PBEsol gives orthorhombic HfZrIn2N4 in Imma, no. 74 a formation energy per atom of -0.79 eV per atom.
PET-OMat-S+D3(BJ) (machine-learned potential) predicts that orthorhombic Cs2PdH2 in Pnnm, no. 58 has a formation energy per atom of -0.24 eV per atom.
PET-OMAD-S (machine-learned potential) gives Ag3ZnAl6 in P-3m1 a formation energy per atom of -0.04 eV per atom.
SevenNet-l3i5 (machine-learned potential) predicts that Ti3Mo5 in C2/m has a formation energy per atom of -0.19 eV per atom.
r2SCAN predicts that orthorhombic SrMgGe3 in Cmcm, no. 63 has a formation energy per atom of -0.35 eV per atom.
PBEsol gives monoclinic Sn4Si9C in Cm, no. 8 a formation energy per atom of 0.22 eV per atom.
PBEsol gives B2 MgTb a formation energy per atom of -0.06 eV per atom.
r2SCAN predicts that hexagonal Y6MoSb2 in P-62m, no. 189 has a formation energy per atom of -0.64 eV per atom.
OFR2 gives tetragonal Hf2Ga5 in P4/mbm, no. 127 (remark: doubtful: it includes the strain energy of another functional's geometry) a formation energy per atom of -0.34 eV per atom.
rev-vdW-DF2 gives Ca4ZrPd5 in P4/mmm (remark: doubtful: it includes the strain energy of another functional's geometry) a formation energy per atom of -0.70 eV per atom.
rVV10 predicts that a 2D form of trigonal Lu2CAt2 in P-3m1, no. 164 (1 ML) has a formation energy per atom of -0.83 eV per atom.
PET-MAD-S 1.6 (machine-learned potential) gives tetragonal MgY2Sc in P4/mmm, no. 123 a formation energy per atom of -0.01 eV per atom.